r²SCAN run on zinc-blende ZnS (F-43m), interstitial H next to interstitial H, in its lowest form at each charge (remark: the pair may not be bound; not checked against measurements) finished: E(+2/0) - E_VBM = 0.20 eV, pressure coefficient of the (+2/0) transition level relative to the valence band maximum = -68 meV/GPa, d(EC − ET)/dp, +2/0 level = 126 meV/GPa
r2SCAN+rVV10 run on I on S's site in free-standing monolayer 1T-HfS2 (remark: a shallow level, mostly set by the cell's size; depends on the cell's size; such values missed their lab check) finished: E(+1/0) - E_VBM = 1.38 eV, E_CBM - E(+1/0) = 0.25 eV, ε(+1/0) vs. vacuum = -5.33 eV